DFT results

hybrid DFT (HSE06) run on trigonal KGaZrBr6 (P-31c) finished: theoretical bandgap energy = 2.91 eV
hybrid DFT (HSE06) run on rhombohedral RbTbTe2 (R-3m) (remark: 4f levels left out) finished: theoretical bandgap energy = 1.93 eV
DFT (r2SCAN) run on ZrPt2 (Pnma) finished: theoretical bandgap energy = 0.00 eV
r2SCAN+rVV10 run on rhombohedral Rb3K3MgCl8 (R-3m) finished: theoretical bandgap energy = 5.28 eV
hybrid DFT (HSE06) run on rhombohedral Ba2HgO3 (R-3m) finished: theoretical bandgap energy = 3.52 eV
DFT (r2SCAN) run on orthorhombic Sr3Pd4As4 (Pmmm) finished: theoretical bandgap energy = 0.00 eV
r2SCAN+rVV10 run on monoclinic CsLiCd2Br6 (C2/c) finished: theoretical bandgap energy = 3.47 eV
DFT (r2SCAN) run on orthorhombic SrYAgSe2S (Cmcm) finished: theoretical bandgap energy = 1.84 eV